Calculated properties

rev-vdW-DF2 on r2SCAN+rVV10 geometries run on amorphous Si4O5N2, one triplet O2 molecule, at one cell's lowest site, centred 2.77 Å from the nearest atom of the undisturbed glass, closest contact O to O 2.81 Å (remark: not checked against measurements; a learned potential made the glass; the search can miss sites where the gas takes an electron or reacts) finished: insertion energy (from the gas phase, negative when bound) = -0.12 eV
r2SCAN+rVV10 run on a-SiC:H (42 at.% H, Si40C44H60), one HCl molecule, most stable site in a single supercell, center 1.76 Å from the nearest unperturbed host atom, shortest guest–host distance d(H–H) = 1.44 Å (remark: not checked against measurements; the glass is a bond-switching model; for the intact gas, which may also react with the glass) finished: insertion energy (from the gas phase, negative when bound) = 0.24 eV, ZPE term in the dissolution energy = 0.06 eV
r2SCAN meta-GGA run on interstitially incorporated Sc in amorphous Al2O3, charge state +3, EF at midgap, averaged over the lowest-energy site of each cell (remark: not checked against measurements; a learned potential made the glass) finished: solution energy referenced to bulk Sc = -3.34 eV, solution energy relative to an isolated Sc atom = -7.35 eV
optB86b-vdW on r2SCAN geometries run on ditantalum nitride (P-31m), Ti(Ta) center, element-rich limits at μi = μi(pure element) or where a vacancy formation energy reaches zero, other compounds neglected (remark: not checked against measurements) finished: solution energy of Ti under Ta-rich conditions, relative to bulk Ti = -0.88 eV, solution energy of Ti under N-rich conditions, relative to bulk Ti = -2.43 eV
HSE06 on r2SCAN geometries run on interstitially incorporated Mg in amorphous Al2O3, charge state +2, EF at midgap, averaged over the lowest-energy site of each cell (remark: not checked against measurements; a learned potential made the glass) finished: solution energy relative to an isolated Mg atom = -4.04 eV
r2SCAN meta-GGA run on interstitially incorporated Na in amorphous MgSiO3, charge state +1, EF at midgap, averaged over the lowest-energy site of each cell (remark: not checked against measurements; a learned potential made the glass; the glass settled further in some cells) finished: solution energy referenced to bulk Na = -2.31 eV, solution energy relative to an isolated Na atom = -3.39 eV
PBEsol on rescaled r2SCAN geometries run on titanium diboride (P6/mmm), one O atom captured by the B monovacancy, O 1-fold coordinated to B, vacancy creation included, O from H2O precursor giving off H2, B removed to its elemental phase (remark: not checked against measurements) finished: solution energy without ZPE correction = 5.04 eV, impurity solution energy after r2SCAN zero-point correction = 4.83 eV
r2SCAN on r2SCAN+rVV10 geometries run on hydrogen-free a-SiOC containing 9 at.% carbon (Si42C10O64 cell), one H2 molecule, most stable site in a single supercell, center 2.92 Å from the nearest unperturbed host atom, shortest guest–host distance d(H–O) = 2.63 Å (remark: not checked against measurements; the glass is a bond-switching model) finished: insertion energy (from the gas phase, negative when bound) = -0.03 eV
r2SCAN+rVV10 run on amorphous hydrogenated silicon with 10 at.% hydrogen content (simulated as H12Si108), one NH3 molecule, most stable site in a single supercell, center 2.37 Å from the nearest unperturbed host atom, shortest guest–host distance d(N–Si) = 2.13 Å (remark: not checked against measurements; a learned potential made the glass) finished: insertion energy (from the gas phase, negative when bound) = -0.15 eV, ZPE term in the dissolution energy = 0.10 eV
PBEsol on r2SCAN geometries run on tungsten mononitride (Pm-3m), Mn(W) center (remark: not checked against measurements) finished: solution energy of Mn relative to bulk Mn and bulk W = 0.94 eV
r2SCAN+rVV10 on rescaled r2SCAN geometries run on Al3Ni2 (P-3m1), H(i) center, H absorbed from H2 gas into its preferred site, coordinated to 1 Ni and 1 Al (remark: not checked against measurements) finished: solution energy without ZPE correction = 0.33 eV, impurity solution energy after r2SCAN zero-point correction = 0.40 eV
r2SCAN+rVV10 run on hydrogenated amorphous carbon (a-C:H) with 36% H (modelled as C96H54), one NO molecule, at one cell's lowest site, centred 2.84 Å from the nearest atom of the undisturbed glass, closest contact N to H 2.58 Å (remark: not checked against measurements; the glass is a bond-switching model; the search can miss sites where the gas takes an electron or reacts) finished: insertion energy (from the gas phase, negative when bound) = -0.42 eV, ZPE term in the dissolution energy = 0.01 eV
r2SCAN on r2SCAN+rVV10 geometries run on a-SiO2 (normal density, bond-switching model), one Ar atom, most stable site in a single supercell, center 3.22 Å from the nearest unperturbed host atom, shortest guest–host distance d(Ar–O) = 3.24 Å (remark: not checked against measurements; the glass is a bond-switching model) finished: insertion energy (from the gas phase, negative when bound) = -0.07 eV
r2SCAN+rVV10 on rescaled r2SCAN geometries run on scandium trialuminide (Pm-3m), one H atom captured by the Al monovacancy, 1 Al and 2 Sc around the H atom, energy to form the vacancy counted, H2 gas as the H source, removed Al placed in a pure Al reservoir (remark: not checked against measurements) finished: solution energy without ZPE correction = 1.62 eV, impurity solution energy after r2SCAN zero-point correction = 1.64 eV
r2SCAN meta-GGA run on titanium disilicide (Fddd), Au(Si) center, element-rich limits at μi = μi(pure element) or where a vacancy formation energy reaches zero, other compounds neglected (remark: not checked against measurements) finished: solution energy of Au under Ti-rich conditions, relative to bulk Au = 0.96 eV, solution energy of Au under Si-rich conditions, relative to bulk Au = 1.75 eV
HSE06 on r2SCAN geometries run on an extra Ca atom in hydrogenated amorphous carbon (a-C:H) with 36% H, charge +1, Fermi level at mid-gap, mean over cells' lowest sites (remark: not checked against measurements; the glass is a bond-switching model; the glass settled further in some cells; charge or spin leaves the guest in some cells) finished: solution energy relative to an isolated Ca atom = -1.13 eV